First-principles data

Task: estimate the r2SCAN result for a Zn atom (bonded to 4 O; 3.47 Å from the defect) at interstitial H (charge -1; as H on metal; nearest metals Zn at 1.7 Å, In at 1.9 Å, In at 2.8 Å, Zn at 2.8 Å and Zn at 2.9 Å) in amorphous In-Zn oxide (In:Zn = 1:5) (remark: not checked against measurements; a learned potential made the glass; usually not the lowest form at this charge; without the cell's charged background, about 0.2 eV higher per unit of positive charge; with the core hole its sign may differ).
Answer: initial-state ΔBE(Zn 1s) vs. the Zn mean in the defect-free film 0.13 eV and initial-state zinc 1s core-electron binding energy minus that of the same atom without the defect -0.11 eV